Calculated properties

Ge dangling bond back-bonded to three Ge atoms near the GeO2/Ge(001) interface, 1.5 Å into the Ge from interface 2, total charge 0, reaction: Ge• + NH3 → Ge-NH2 + H by HISS (remark: one path at one site in one model; the bonds that change differ from those named; the released atom ends up bonded, not free; an end point may not be fully relaxed; may include a change elsewhere in the stack; not checked against measurements) -> relative energy of the initial state (zero: separated neutral dangling bond and NH3 gas molecule) 0.13 eV, ETS relative to neutral DB + NH3(g) 1.50 eV, final-state energy relative to the isolated neutral dangling bond and gas-phase NH3 0.17 eV
Si₂Ge-back-bonded Ge dangling bond near the interface of SiO2 with strain-free Si0.25Ge0.75(001), 1.4 Å into the Si0.25Ge0.75 from interface 1, total charge 0, reaction: Ge• + NH3 → Ge-NH2 + H by HSE06 (remark: one path at one site in one model; the bonds that change differ from those named; the released atom ends up bonded, not free; an end point may not be fully relaxed; the path dips below its start; not checked against measurements) -> relative energy of the initial state (zero: separated neutral dangling bond and NH3 gas molecule) 0.38 eV